When Si on Al's site next to Si on Al's site in theta-Al2O3 (C2/m) (charge -1, spin 1/2, on the Al site with 4 O at a mean 1.77 Å and the Al site with 6 O at a mean 1.93 Å, about Cs symmetry, nucleus: Al with 6 O at 1.82 to 2.05 Å, 4.78 Å from the atom with the most spin) is calculated with r2SCAN on HSE06 geometries (remark: this charge is never the stable one), the ²⁷Al nuclear quadrupole coupling constant (NQCC) is 4.83 MHz and the spin density integrated over the atom's Voronoi cell is 0.008 electrons.
When Al-site Os (Os_Al) in AlN (charge +3, spin 1, about C3v symmetry, nucleus: Al with 4 N at 1.84 to 2.03 Å, 3.1 Å from the atom with the most spin, mean of 3 alike) is calculated with r2SCAN on HSE06 geometries, the ²⁷Al nuclear quadrupole coupling constant (NQCC) is 14.6 MHz and the spin density integrated over the atom's Voronoi cell is 0.013 electrons.